Computed values

We ran BEEF-vdW on tetragonal Tl₂ZnSiTe₄ (space group I4̄2m) and found that its elastic stiffness coefficient c33 is 54.72 GPa, its elastic stiffness coefficient c44 is 10.73 GPa, its ν (Hill average) is 0.281, its polycrystalline longitudinal sound velocity is 2.370 km s⁻¹, its speed of sound (shear waves, polycrystal) is 1.307 km s⁻¹ and its Debye temperature (elastic) is 135.1 K.

When Sc3Al4Ge2 (space group P-62m) is calculated with DFT-PBEsol, the elastic stiffness coefficient c33 is 137.9 GPa, the elastic stiffness coefficient c44 is 64.20 GPa, the ν (Hill average) is 0.257, the polycrystalline longitudinal sound velocity is 6.335 km s⁻¹, the speed of sound (shear waves, polycrystal) is 3.623 km s⁻¹ and the Debye temperature (elastic) is 460.3 K.

When rhombohedral GeSi₃C₃Sn (space group R3m) is calculated with DFT-PBEsol, the elastic stiffness coefficient c33 is 329.1 GPa, the elastic stiffness coefficient c44 is 55.04 GPa, the ν (Hill average) is 0.275, the HV (empirical estimate) is 11.29 GPa, the polycrystalline longitudinal sound velocity is 7.176 km s⁻¹ and the speed of sound (shear waves, polycrystal) is 4.001 km s⁻¹.

We ran DFT-HSE06 on trigonal LaZrPt₂Ge₂ (space group P3̄m1) and found that its elastic stiffness coefficient c33 is 164.9 GPa, its elastic stiffness coefficient c44 is 47.79 GPa, its ν (Hill average) is 0.304, its polycrystalline longitudinal sound velocity is 4.409 km s⁻¹, its speed of sound (shear waves, polycrystal) is 2.339 km s⁻¹ and its Debye temperature (elastic) is 286.5 K.

We ran DFT-PBEsol on rhombohedral ScGa₂AlO₆ (space group R3̄) and found that its elastic stiffness coefficient c33 is 277.6 GPa, its elastic stiffness coefficient c44 is 76.60 GPa, its ν (Hill average) is 0.267, its polycrystalline longitudinal sound velocity is 7.947 km s⁻¹, its speed of sound (shear waves, polycrystal) is 4.479 km s⁻¹ and its Debye temperature (elastic) is 683.0 K.

We ran DFT-PBEsol on tetragonal Y₂ZrInN (space group P4/mmm) and found that its elastic stiffness coefficient c33 is 241.1 GPa, its elastic stiffness coefficient c44 is 71.94 GPa, its direction-averaged Drude plasma frequency is 3.743 eV, its Drude plasma frequency for light polarized in the basal plane is 3.878 eV, its intraband plasma energy for polarisation parallel to the c axis is 3.457 eV and its ⟨ρλ⟩ (orientational average) is 16.06 10⁻¹⁶ Ω m².

We ran DFT-PBEsol on rhombohedral Mg₃Sc₂ (space group R3̄m) and found that its elastic stiffness coefficient c33 is 104.9 GPa, its elastic stiffness coefficient c44 is 19.52 GPa, its ν (Hill average) is 0.326, its polycrystalline longitudinal sound velocity is 5.276 km s⁻¹, its speed of sound (shear waves, polycrystal) is 2.683 km s⁻¹ and its Debye temperature (elastic) is 314.4 K.

We ran DFT-PBEsol on tetragonal MgTiZn (space group P4/nmm) and found that its elastic stiffness coefficient c33 is 106.7 GPa, its elastic stiffness coefficient c44 is 60.76 GPa, its ν (Hill average) is 0.245, its polycrystalline longitudinal sound velocity is 5.358 km s⁻¹, its speed of sound (shear waves, polycrystal) is 3.115 km s⁻¹ and its Debye temperature (elastic) is 398.3 K.

We ran DFT-HSE06 on tetragonal Ca₂RhAuN (space group P4/mmm) and found that its elastic stiffness coefficient c33 is 341.5 GPa, its elastic stiffness coefficient c44 is 33.21 GPa, its ν (Hill average) is 0.271, its polycrystalline longitudinal sound velocity is 4.615 km s⁻¹, its speed of sound (shear waves, polycrystal) is 2.589 km s⁻¹ and its Debye temperature (elastic) is 320.9 K.

When rhombohedral Ca₂Rh₃As (space group R3̄m) is calculated with HSE12s, the elastic stiffness coefficient c33 is 227.1 GPa, the elastic stiffness coefficient c44 is 37.23 GPa, the ν (Hill average) is 0.318, the polycrystalline longitudinal sound velocity is 5.174 km s⁻¹, the speed of sound (shear waves, polycrystal) is 2.673 km s⁻¹ and the Debye temperature (elastic) is 344.4 K.

When hexagonal Mg₃Ir₂PtIn₃ (space group P6̄2m) is calculated with DFT-PBEsol, the elastic stiffness coefficient c33 is 142.2 GPa, the elastic stiffness coefficient c44 is 46.98 GPa, the ν (Hill average) is 0.326, the polycrystalline longitudinal sound velocity is 4.138 km s⁻¹, the speed of sound (shear waves, polycrystal) is 2.102 km s⁻¹ and the Debye temperature (elastic) is 270.5 K.

We ran DFT-PBEsol on trigonal SrCaCd₂Sn₂ (space group P3m1) and found that its elastic stiffness coefficient c33 is 64.56 GPa, its elastic stiffness coefficient c44 is 38.65 GPa, its ν (Hill average) is 0.217, its polycrystalline longitudinal sound velocity is 3.809 km s⁻¹, its speed of sound (shear waves, polycrystal) is 2.290 km s⁻¹ and its Debye temperature (elastic) is 252.0 K.

When tetragonal MgSc₂CSn (space group P4/mmm) is calculated with DFT-HSE06, the elastic stiffness coefficient c33 is 187.1 GPa, the elastic stiffness coefficient c44 is 85.17 GPa, the ν (Hill average) is 0.165, the polycrystalline longitudinal sound velocity is 6.891 km s⁻¹, the speed of sound (shear waves, polycrystal) is 4.366 km s⁻¹ and the Debye temperature (elastic) is 545.4 K.

We ran DFT-PBEsol on LaGaIn2O6 (space group R-3) and found that its elastic stiffness coefficient c33 is 197.4 GPa, its elastic stiffness coefficient c44 is 43.91 GPa, its ν (Hill average) is 0.307, its polycrystalline longitudinal sound velocity is 5.729 km s⁻¹, its speed of sound (shear waves, polycrystal) is 3.024 km s⁻¹ and its Debye temperature (elastic) is 415.1 K.

We ran DFT-HSE06 on TiZnBi (space group I4/mmm) and found that its elastic stiffness coefficient c33 is 132.8 GPa, its elastic stiffness coefficient c44 is 44.45 GPa, its ν (Hill average) is 0.228, its polycrystalline longitudinal sound velocity is 3.982 km s⁻¹, its speed of sound (shear waves, polycrystal) is 2.364 km s⁻¹ and its Debye temperature (elastic) is 285.4 K.

We ran DFT-PBEsol on trigonal CdAs₂O₆ (space group P3̄1m) and found that its elastic stiffness coefficient c33 is 163.7 GPa, its elastic stiffness coefficient c44 is 40.17 GPa, its ν (Hill average) is 0.309, its polycrystalline longitudinal sound velocity is 6.208 km s⁻¹, its speed of sound (shear waves, polycrystal) is 3.264 km s⁻¹ and its Debye temperature (elastic) is 484.4 K.